Computed values

Task: estimate the HSE06 result for the point defect Sn_Sb in Ca3SbBr3 (space group No. 221) (1 in 4).
Answer: theoretical widest band gap in the vicinity of the Fermi level 1.941 eV and theoretical gap between the highest occupied and lowest unoccupied levels 0.000 eV

Task: estimate the PBEsol result for the point defect Zr_Ba (6-fold site) in barium orthovanadate (Ba3V2O8) (space group No. 166) (8.33% Zr) (remark: doubtful: the cell's symmetry or starting geometry may have kept it from a lower structure).
Answer: theoretical widest band gap in the vicinity of the Fermi level 3.318 eV and theoretical gap between the highest occupied and lowest unoccupied levels 0.000 eV
As measured, undoped Ba3V2O8 (rhombohedral, R-3m) has an optical gap of 4.0 eV (fundamental absorption boundary, optical absorption).

Q: What does r²SCAN give for the point defect Ca_Zn in rocksalt zinc oxide (3.7% Ca)?
A: The theoretical widest band gap in the vicinity of the Fermi level is 1.659 eV and the theoretical gap between the highest occupied and lowest unoccupied levels is 1.659 eV.
As measured, undoped ZnO (phase not stated) has a band gap of 3.2 eV (near room temperature).

Q: What does r2SCAN+D3(BJ)-ATM give for the point defect Na_K in CuK2Sb (space group No. 63) (1 in 16)?
A: The theoretical widest band gap in the vicinity of the Fermi level is 1.274 eV and the theoretical gap between the highest occupied and lowest unoccupied levels is 1.274 eV.